Compound & System & Theory & Remark & Gallium 2p core-level binding energy minus its mean value in the film without defects [eV] \\
\hline
low-density amorphous InGaZnO$_{4}$ (4.75 g/cm³) & Ga atom (neighbours O at 1.84, 1.86 and 1.87 Å; H at 1.57 Å; nearest metal Zn at 3.14 Å; 1.57 Å from the defect) at an O vacancy holding one H (charge -1; as H on metal; the missing O was bonded to 2 In, 1 Ga and 1 Zn; nearest metals Zn at 2.1 Å, Ga at 2.2 Å, In at 2.6 Å, Ga at 3.2 Å and In at 3.2 Å) & LAK ΔSCF on r²SCAN geometries & not checked against measurements; a learned potential made the glass; it may ionize in a larger cell; metals trap two of the electrons, and in HSE06 such forms are almost never as stable as charge +1; includes a lasting rearrangement of the glass; without the cell's charged background, about 0.2 eV higher per unit of positive charge & -0.22 \\
Ga$_{2}$O$_{3}$ (amorphous) & Ga atom (with a share of the trapped electrons; neighbours O at 1.90, 1.90, 1.92 and 2.25 Å; nearest metal Ga at 2.48 Å; 1.78 Å from the defect) at an O vacancy (charge 0; the missing O was bonded to 4 Ga; nearest metals Ga at 1.5 Å, Ga at 1.8 Å, Ga at 2.3 Å, Ga at 2.3 Å and Ga at 3.4 Å) & HSE06 ΔSCF on r²SCAN geometries & not checked against measurements; a learned potential made the glass & -0.67 \\
non-crystalline In–Ga–Zn oxide with [In]:[Ga]:[Zn] = 1:3:2 & Ga atom (neighbours O at 1.79, 1.81, 1.87 and 2.11 Å; nearest metal Ga at 3.13 Å; 3.92 Å from the defect) at an O vacancy (charge +2; the missing O was bonded to 3 Ga; nearest metals Ga at 1.9 Å, Ga at 1.9 Å, Ga at 2.4 Å, Zn at 2.7 Å and Zn at 3.1 Å) & r²SCAN ΔSCF & not checked against measurements; a learned potential made the glass; without the cell's charged background, about 0.2 eV higher per unit of positive charge & 0.69 \\